protonolysis reaction SiBr$_{2}$Cl$_{2}$(g) + HCl(g) → SiBrCl$_{3}$(g) + HBr(g)
functional: PBE0-D3(BJ)//ωB97X-D3(BJ)
enthalpy change of the reaction at 298 K: -4.9 kJ mol⁻¹

gas-phase reaction Si(CH$_{3}$)$_{2}$(N(CH$_{3}$)$_{2}$)(OH) + H$_{2}$O = Si(CH$_{3}$)(N(CH$_{3}$)$_{2}$)(OH)$_{2}$ + CH$_{4}$
functional: PW6B95-D3(BJ)//ωB97X-D3(BJ)
enthalpy change of the reaction at 298 K: -119.1 kJ mol⁻¹

protonolysis reaction VCl4 + (CH3)2NNH2 → V(CH3N(CH3)NH)Cl3 + HCl in the gas phase
functional: PBE0-D3(BJ)//ωB97X-D3(BJ)
remark: the same calculation in ωB97M-V missed its lab check on transition metals' reaction enthalpies
enthalpy change of the reaction at 298 K: -39.7 kJ mol⁻¹

ligand redistribution between Al(CH$_{3}$)F$_{2}$ and Al(CH$_{3}$)$_{3}$ in the gas phase, giving 2 Al(CH$_{3}$)$_{2}$F
functional: ωB97M-V//ωB97X-D3(BJ)
remark: not checked against measurements
enthalpy change of the reaction at 298 K: -13.8 kJ mol⁻¹
ΔG$_{rxn}$ (100 °C, 1 bar): -20.7 kJ mol⁻¹
ΔG$_{rxn}$ (200 °C, 1 bar): -22.5 kJ mol⁻¹
ΔG$_{rxn}$ (300 °C, 1 bar): -24.3 kJ mol⁻¹
ΔG$_{rxn}$ (400 °C, 1 bar): -26.1 kJ mol⁻¹

the gas-phase protolysis Ir(Me-amd)(CO)2 + CH3OH → Ir(CH3O)(CO)2 + HMe-amd, HMe-amd: N,N'-dimethylacetamidine, Me-amd: N,N'-dimethylacetamidinate
functional: PW6B95-D3(BJ)//ωB97X-D3(BJ)
remark: the same calculation in ωB97M-V missed its lab check on transition metals' reaction enthalpies
enthalpy change of the reaction at 298 K: 123.6 kJ mol⁻¹

gas-phase reaction Sc(N(CH$_{3}$)$_{2}$)3 + HBr → Sc(N(CH$_{3}$)$_{2}$)2Br + HN(CH$_{3}$)$_{2}$
functional: ωB97M-V//ωB97X-D3(BJ)
remark: this method missed its lab check on transition metals' reaction enthalpies
enthalpy change of the reaction at 298 K: -132.3 kJ mol⁻¹
ΔG$_{rxn}$ (100 °C, 1 bar): -142.5 kJ mol⁻¹
ΔG$_{rxn}$ (200 °C, 1 bar): -145.4 kJ mol⁻¹
ΔG$_{rxn}$ (300 °C, 1 bar): -148.1 kJ mol⁻¹
ΔG$_{rxn}$ (400 °C, 1 bar): -150.6 kJ mol⁻¹

the gas-phase abstraction Ti(CH3)Cl3 + SiCl3 → Ti(CH3)Cl2 + SiCl4
functional: CCSD(T)//ωB97X-D3(BJ)
remark: the same calculation in ωB97M-V missed its lab check on transition metals' reaction enthalpies
enthalpy change of the reaction at 298 K: -45.1 kJ mol⁻¹

O-atom transfer Rh(CH$_{2}$CHCH$_{2}$)(CO)$_{2}$(g) + N$_{2}$O(g) → RhO(CH$_{2}$CHCH$_{2}$)(CO)$_{2}$(g) + N$_{2}$(g)
functional: PBE0-D3(BJ)//ωB97X-D3(BJ)
remark: the same calculation in ωB97M-V missed its lab check on transition metals' reaction enthalpies; a species has a lower, rearranged form
enthalpy change of the reaction at 298 K: 69.5 kJ mol⁻¹